| compound | case | method | Cl-H distance (bond that the reaction breaks) [Å] | Cl-H Mayer bond order (bond that the reaction breaks) | Cu-Cl distance (bond that the reaction forms) [Å] | Cu-Cl Mayer bond order (bond that the reaction forms) | Cu-H distance (bond that the reaction forms) [Å] | Cu-H Mayer bond order (bond that the reaction forms) |
|---|---|---|---|---|---|---|---|---|
| the reactant complex of the gas-phase oxidative addition Cu(hfac) + HCl → CuH(hfac)Cl | singlet; hfac: hexafluoroacetylacetonate | ωB97X-D3(BJ) | 1.29 | 0.94 | 2.27 | 0.46 | 2.61 | 0.00 |